Within PET-MAD-S 1.6 (machine-learned potential), Rb2AuBr7 [I4/mmm] is found to have a ΔHf of -1.06 eV/atom. Within PET-OMat-S (machine-learned potential), Sn₁₀SSeTe₈ [#12] is found to have a ΔHf of -0.30 eV/atom. Within PET-OMat-S (machine-learned potential), SnAgGe₂Te₄ [#10] is found to have a ΔHf of -0.12 eV/atom. Within DFT-PBEsol, Y₄SiSe₃ [#139] is found to have a ΔHf of -1.68 eV/atom.